{"compound": "CGeSi4", "space_group": "P3m1, #156", "method": "DFT (PBEsol)", "formation energy [eV per atom]": 0.3}
{"compound": "InMgRuZr", "space_group": "P4mm, #99", "method": "PET-MAD-S 1.6 (machine-learned potential)", "formation energy [eV per atom]": -0.4}
{"compound": "LiNaTe2", "space_group": "P63/mmc, #194", "method": "DFT (PBEsol)", "formation energy [eV per atom]": -0.7}
{"compound": "layered antiperovskite I2Na4O", "method": "DFT (PBE)", "remark": "doubtful: it includes the strain energy of another functional's geometry", "formation energy [eV per atom]": -1.3}